DFT results

## Na2Ca3Al2F14 in I213
DFT-r2SCAN results
electron effective mass m*: 0.60 mₑ

## K2CuBr2Cl2 in No. 65
r²SCAN+rVV10 results
electron effective mass m*: 4.90 mₑ

## SrAlO(BO3) in No. 56
DFT-r2SCAN results
electron effective mass m*: 0.51 mₑ

## CrZrO4 in No. 13
r²SCAN+U results
electron effective mass m*: 3.40 mₑ

## paraelectric thiourea (thiocarbamide)
r²SCAN+rVV10 results
electron effective mass m*: 1.60 mₑ

## CaHAsO4 in No. 13
DFT-r2SCAN results
electron effective mass m*: 0.49 mₑ

## FeCrO2F2 in No. 25
r²SCAN+U+rVV10 results
electron effective mass m*: 4.00 mₑ

## SrYAuTe3 in No. 63
r²SCAN+rVV10 results
electron effective mass m*: 0.76 mₑ

## Ce2Hf2O5Se2 in I4/mmm
DFT-r2SCAN results
electron effective mass m*: 1.30 mₑ

## ordered Mg0.5Zn0.5Se in No. 8
r²SCAN+rVV10 results
electron effective mass m*: 0.18 mₑ

## Sc2(CN2)3 (scandium carbodiimide) in No. 167
DFT-r2SCAN results
electron effective mass m*: 2.10 mₑ

## PbWO4I in No. 12
r²SCAN+rVV10 results
electron effective mass m*: 1.40 mₑ

## ZnSnO2 in No. 12
DFT-r2SCAN results
electron effective mass m*: 0.57 mₑ

## Rb3CuMg2Br9 in No. 12
r²SCAN+rVV10 results
electron effective mass m*: 1.70 mₑ

## SrAcAsSe in No. 160
r²SCAN+rVV10 results
electron effective mass m*: 0.36 mₑ

## Cd5(BO3)3F in No. 8
DFT-r2SCAN results
electron effective mass m*: 0.39 mₑ